Simulation summary

Q: What does WC give for TaNb₂Ru₈Co (Cm) ((001) plane strained biaxially by -1.5%)?
A: The DOS within ~0.4 eV of EF is 1.127 states/eV per atom.

Task: estimate the optB88-vdW result for BaSrInVO₆ (F-43m) (remark: doubtful).
Answer: directionally averaged hole effective mass (harmonic mean) 1.270 m₀